bare WC(0001), ending in W, etch step CH3F(g) → CH2 (on 3 W) + F (on 1 W) + H (on 3 W) (CH3F breaking its C-F bond), 0.88 nm² surface cell by transition-state theory on r2SCAN+rVV10 (remark: not checked against measurements; the saddle may be that of another motion) => log10 of the rate of crossing the barrier in s⁻¹ (from the gas at 1 Torr, per free site, 25 °C) -3.0, log10 of the rate of crossing the barrier in s⁻¹ (from the gas at 1 Torr, per free site, 250 °C) -0.9, log10 of the rate of crossing the barrier in s⁻¹ (from the gas at 1 Torr, per free site, 600 °C) 0.5, log10 of the rate constant of crossing the barrier in s⁻¹ (from the adsorbed state, 25 °C) 0.3, log10 of the rate constant of crossing the barrier in s⁻¹ (from the adsorbed state, 250 °C) 5.2, log10 of the rate constant of crossing the barrier in s⁻¹ (from the adsorbed state, 600 °C) 8.0
α-cristobalite SiO2(101) with 4.9 single silanols per nm², reaction O-WF5* + AlHMe2 → O-WHF4* + AlMe2F (ligand swap with a co-reactant; following O-H* + WF6 → O-WF5* + HF; the grafted W is bonded to one O of the surface), 1.63 nm² cell by transition-state theory on r2SCAN+rVV10 (remark: not checked against measurements; the products lie above the transition state) => log10 of the rate of crossing the barrier in s⁻¹ (from the gas at 1 Torr, per free site, 400 °C) 4.4, log10 of the rate constant of crossing the barrier in s⁻¹ (from the adsorbed state, 100 °C) 4.0, log10 of the rate constant of crossing the barrier in s⁻¹ (from the adsorbed state, 200 °C) 5.7, log10 of the rate constant of crossing the barrier in s⁻¹ (from the adsorbed state, 300 °C) 6.8, log10 of the rate constant of crossing the barrier in s⁻¹ (from the adsorbed state, 400 °C) 7.6
Si0.5Ge0.5(100)-(2×1), with one H on each dimer atom, etch step (*Ge)(*GeH)(*Si)SiH + HF(g) → (*Ge)(*GeH)(*Si)SiF + H2(g) (HF replacing H), at a site where one Si atom starts bonded to H at 1.49, Si at 2.36, Ge at 2.40, Ge at 2.45 Å, 1.22 nm² cell by transition-state theory on RPBE//r2SCAN+rVV10 (remark: r2SCAN+rVV10 missed its lab check on barriers; one random arrangement of the alloy) => log10 of the rate of crossing the barrier in s⁻¹ (from the gas at 1 Torr, per free site, 25 °C) -18.6, log10 of the rate of crossing the barrier in s⁻¹ (from the gas at 1 Torr, per free site, 250 °C) -9.2, log10 of the rate of crossing the barrier in s⁻¹ (from the gas at 1 Torr, per free site, 600 °C) -4.1
β-Si3N4(0001) with 6.0 OH and 6.0 NH per nm², etch step (*N)2(*NH)Si(OH) + HF(g) → (*N)(*NH)SiF(OH) + *NH (HF breaking the Si-N back bond (to *N), with a neighbouring group of the surface as the proton's relay), 1.50 nm² cell by transition-state theory on HSE06-D3(BJ)//r2SCAN+rVV10 with a CCSD(T) cluster correction (remark: r2SCAN+rVV10 missed its lab check on barriers; the surface is metastable, as it has a lower form) => log10 of the rate of crossing the barrier in s⁻¹ (from the gas at 1 Torr, per free site, 25 °C) -18.6, log10 of the rate of crossing the barrier in s⁻¹ (from the gas at 1 Torr, per free site, 250 °C) -9.6, log10 of the rate of crossing the barrier in s⁻¹ (from the gas at 1 Torr, per free site, 600 °C) -4.8, log10 of the rate constant of crossing the barrier in s⁻¹ (from the adsorbed state, 25 °C) -15.6, log10 of the rate constant of crossing the barrier in s⁻¹ (from the adsorbed state, 250 °C) -3.6, log10 of the rate constant of crossing the barrier in s⁻¹ (from the adsorbed state, 600 °C) 2.8
hydroxylated monoclinic ZrO2(-111), with 4.5 bridging OH per nm², reaction O-Zr(NEtMe)3* + H2O → O-Zr(NEtMe)2(OH)* + HNEtMe (co-reactant's ligand exchange; following O-H* + Zr(NEtMe)4 → O-Zr(NEtMe)3* + HNEtMe; the grafted Zr is bonded to two O of the surface), 1.33 nm² cell by transition-state theory on ωB97M-V//r2SCAN+rVV10 (remark: r2SCAN+rVV10 missed its lab check on barriers; the barrier may be largely the molecule's release from another site) => log10 of the rate of crossing the barrier in s⁻¹ (from the gas at 1 Torr, per free site, 300 °C) 2.5, log10 of the rate of crossing the barrier in s⁻¹ (from the gas at 1 Torr, per free site, 400 °C) 2.4, log10 of the rate constant of crossing the barrier in s⁻¹ (from the adsorbed state, 100 °C) -1.1, log10 of the rate constant of crossing the barrier in s⁻¹ (from the adsorbed state, 200 °C) 1.8, log10 of the rate constant of crossing the barrier in s⁻¹ (from the adsorbed state, 300 °C) 3.8, log10 of the rate constant of crossing the barrier in s⁻¹ (from the adsorbed state, 400 °C) 5.1
fluorinated α-Al₂O₃ (0001) surface with an F coverage of 15.3 nm⁻², ligand transfer F* + HI → I* + HF, which hands I to a top Al atom (originally bonded to 3 O and 3 F), 1.37 nm² surface cell by transition-state theory on ωB97M-V//r2SCAN+rVV10 (remark: r2SCAN+rVV10 missed its lab check on barriers; a lower path may exist) => log10 of the rate of crossing the barrier in s⁻¹ (from the gas at 1 Torr, per free site, 150 °C) -40.4, log10 of the rate of crossing the barrier in s⁻¹ (from the gas at 1 Torr, per free site, 250 °C) -32.1, log10 of the rate of crossing the barrier in s⁻¹ (from the gas at 1 Torr, per free site, 350 °C) -26.4, log10 of the rate constant of crossing the barrier in s⁻¹ (from the adsorbed state, 150 °C) -32.7, log10 of the rate constant of crossing the barrier in s⁻¹ (from the adsorbed state, 250 °C) -24.1
mono-H-terminated Si(111), one H per top-layer Si, etch step (*Si)SiF3 + HF(g) → *SiH + SiF4(g) (HF breaking the last Si-Si back bond; once the site has reacted with 2 HF), 1.15 nm² surface cell by transition-state theory on HSE06-D3(BJ)//r2SCAN+rVV10 (remark: r2SCAN+rVV10 missed its lab check on barriers) => log10 of the rate of crossing the barrier in s⁻¹ (from the gas at 1 Torr, per free site, 25 °C) -22.2, log10 of the rate of crossing the barrier in s⁻¹ (from the gas at 1 Torr, per free site, 250 °C) -11.6, log10 of the rate of crossing the barrier in s⁻¹ (from the gas at 1 Torr, per free site, 600 °C) -5.8, log10 of the rate constant of crossing the barrier in s⁻¹ (from the adsorbed state, 25 °C) -16.0, log10 of the rate constant of crossing the barrier in s⁻¹ (from the adsorbed state, 250 °C) -4.3
Si₀.₂₅Ge₀.₇₅ (001) surface, 2×1 reconstruction, no adsorbates, reaction Si2H6(g) → Si2H5* + H* (dissociative adsorption) at the two atoms of one dimer (bare Si and bare Si), 2.51 nm² surface cell by transition-state theory on RPBE//r2SCAN+rVV10 (remark: r2SCAN+rVV10 missed its lab check on barriers; one random arrangement of the alloy) => log10 of the rate of crossing the barrier in s⁻¹ (from the gas at 1 Torr, per free site, 300 °C) -1.8, log10 of the rate of crossing the barrier in s⁻¹ (from the gas at 1 Torr, per free site, 400 °C) -1.3, log10 of the rate of crossing the barrier in s⁻¹ (from the gas at 1 Torr, per free site, 500 °C) -0.9
(110) MgF₂ surface, ligand transfer F* + SiCl2(CH3)2 → Cl* + SiFCl(CH3)2, which hands Cl to a top Mg atom (originally bonded to 5 F), 1.58 nm² surface cell by transition-state theory on rev-vdW-DF2//r2SCAN+rVV10 (remark: r2SCAN+rVV10 missed its lab check on barriers) => log10 of the rate of crossing the barrier in s⁻¹ (from the gas at 1 Torr, per free site, 150 °C) -0.4, log10 of the rate of crossing the barrier in s⁻¹ (from the gas at 1 Torr, per free site, 250 °C) -0.3, log10 of the rate of crossing the barrier in s⁻¹ (from the gas at 1 Torr, per free site, 350 °C) -0.1, log10 of the rate constant of crossing the barrier in s⁻¹ (from the adsorbed state, 150 °C) 1.7, log10 of the rate constant of crossing the barrier in s⁻¹ (from the adsorbed state, 250 °C) 3.7, log10 of the rate constant of crossing the barrier in s⁻¹ (from the adsorbed state, 350 °C) 5.0
fluorinated wurtzite ZnO(10-10), with 11.9 F per nm², ligand transfer F* + SiHCl(CH3)2 → Cl* + SiHF(CH3)2, which hands Cl to a top Zn atom (originally bonded to 4 F and 1 O), 1.34 nm² cell by transition-state theory on rev-vdW-DF2//r2SCAN+rVV10 (remark: r2SCAN+rVV10 missed its lab check on barriers; a lower path may exist; the surface is metastable, as it has a lower form) => log10 of the rate of crossing the barrier in s⁻¹ (from the gas at 1 Torr, per free site, 150 °C) -1.2, log10 of the rate of crossing the barrier in s⁻¹ (from the gas at 1 Torr, per free site, 250 °C) -0.8, log10 of the rate of crossing the barrier in s⁻¹ (from the gas at 1 Torr, per free site, 350 °C) -0.5, log10 of the rate constant of crossing the barrier in s⁻¹ (from the adsorbed state, 150 °C) 6.0, log10 of the rate constant of crossing the barrier in s⁻¹ (from the adsorbed state, 250 °C) 7.2, log10 of the rate constant of crossing the barrier in s⁻¹ (from the adsorbed state, 350 °C) 8.0
H:InP(001)-2×2, reaction GaCH3(g) + H* → GaH(CH3)* (insertion in a surface bond) at a surface P atom, each dimer carrying one hydrogen atom, supercell area 1.39 nm² by transition-state theory on HSE06-D3(BJ)//r2SCAN+rVV10 (remark: not checked against measurements) => log10 of the rate of crossing the barrier in s⁻¹ (from the gas at 1 Torr, per free site, 400 °C) 4.6, log10 of the rate of crossing the barrier in s⁻¹ (from the gas at 1 Torr, per free site, 550 °C) 4.2, log10 of the rate of crossing the barrier in s⁻¹ (from the gas at 1 Torr, per free site, 700 °C) 4.0, log10 of the rate constant of crossing the barrier in s⁻¹ (from the adsorbed state, 400 °C) 9.1, log10 of the rate constant of crossing the barrier in s⁻¹ (from the adsorbed state, 550 °C) 9.8, log10 of the rate constant of crossing the barrier in s⁻¹ (from the adsorbed state, 700 °C) 10.2
mixed SH- and H-terminated Ge(100)-(2×1), one of each on every dimer, SH all on one side of the dimer row, reaction S-H* + MoO2Cl2 → S-MoO2Cl* + HCl (first ligand exchange), 1.28 nm² surface cell by transition-state theory on r2SCAN+rVV10 (remark: this method missed its lab check on barriers) => log10 of the rate of crossing the barrier in s⁻¹ (from the gas at 1 Torr, per free site, 100 °C) -0.5, log10 of the rate of crossing the barrier in s⁻¹ (from the gas at 1 Torr, per free site, 200 °C) -0.5, log10 of the rate of crossing the barrier in s⁻¹ (from the gas at 1 Torr, per free site, 300 °C) -0.5, log10 of the rate of crossing the barrier in s⁻¹ (from the gas at 1 Torr, per free site, 400 °C) -0.4, log10 of the rate constant of crossing the barrier in s⁻¹ (from the adsorbed state, 100 °C) 4.4, log10 of the rate constant of crossing the barrier in s⁻¹ (from the adsorbed state, 200 °C) 6.1